DFT results

Compound	Symmetry	Functional	Remark	Electron effective mass m* [mₑ]
Ca$_{4}$N$_{2}$ClI	P-6m2, no. 187	DFT-PBEsol	-	0.69
Li$_{2}$Ga$_{2}$SeS$_{3}$	C2, no. 5	TASK	-	0.57
Sr2TiPbO6	Fm-3m	DFT-r2SCAN	-	0.38
Ag2TaAsO6	P-1	DFT-r2SCAN	-	0.58
ZnCN$_{2}$	R-3m, no. 166	DFT-r2SCAN	-	0.67
CsBrCl$_{2}$	P6$_{3}$/mmc, no. 194	DFT (LDA)	-	1.70
YAlN$_{2}$	P3m1, no. 156	DFT (LDA)	-	0.25
SrCaSn$_{2}$N$_{4}$	P4mm, no. 99	DFT-r2SCAN	-	0.23
In$_{2}$Al$_{4}$P$_{5}$As	P3m1, no. 156	DFT-r2SCAN	-	0.34
Ba$_{3}$Br$_{5}$Cl	Amm2, no. 38	TASK	-	0.66
MgSnN2	I-42d	HLE16	-	0.24
NaInS$_{2}$	R3m, no. 160	DFT-PBEsol	doubtful	0.53
Al$_{2}$AsSb	P-4m2, no. 115	WC	-	0.14
KScSSe	P3m1	DFT-PBEsol	doubtful	1.04
BaSr2S3	Immm	DFT-PBEsol	doubtful	0.41
Be$_{3}$MgS$_{3}$Se	P3m1, no. 156	BLYP+U	-	0.54